DFT results

Crystal; Functional; Thermal expansion at 300 K (a) [ppm/K]; Thermal expansion at 300 K (b) [ppm/K]; Thermal expansion at 300 K (c) [ppm/K]
schafarzikite-type ZnSb2O4; DFT-r2SCAN; 14.2; 14.2; 1.1
perovskite GdTiO3; r²SCAN+U; -0.6; 14.5; 12.5